Q: What does r²SCAN give for AlAu2MgZn (space group P3m1)?
A: The ρ_0λ along c is 15.57 10⁻¹⁶ Ω m².

Q: What does r²SCAN give for Al2Hf3Nb (space group P-3m1)?
A: The ρ_0λ along c is 11.79 10⁻¹⁶ Ω m².

Task: estimate the r²SCAN result for Ti2Zn (space group P6_3/mmc) (remark: doubtful: a missing or small moment may come from starting with too little spin, or none).
Answer: ρ_0λ along c 6.407 10⁻¹⁶ Ω m²

Q: What does GGA-PBEsol give for CuLaP (space group I4_1md) (lattice parameters set to LaRhP values)?
A: The ρ_0λ along c is 22.79 10⁻¹⁶ Ω m².

Task: estimate the r²SCAN result for GeNi2Sb (space group P-6m2).
Answer: ρ_0λ along c 10.98 10⁻¹⁶ Ω m²

Q: What does r²SCAN give for AlCo (space group P4/mmm)?
A: The ρ_0λ along c is 18.77 10⁻¹⁶ Ω m².

Q: What does r²SCAN give for Al2CuRu3 (space group P3m1)?
A: The ρ_0λ along c is 15.08 10⁻¹⁶ Ω m².

Task: estimate the r²SCAN result for CaPt2Zn3 (space group P6/mmm).
Answer: ρ_0λ along c 7.295 10⁻¹⁶ Ω m²